tetragonal ZrO2 (zirconia) [P4_2/nmc]
functional: r2SCAN+rVV10
energy difference ΔE with respect to the fluorite structure: -25.46 meV/atom